Q: What does hybrid DFT (HSE06) give for a (11-20)-oriented surface of Hf2ZrC2N (space group P-3m1, No. 164) (film thickness 6.5 Å) (remark: doubtful: it includes the strain energy of another functional's geometry)?
A: The surface formation energy is 3.47 J/m2.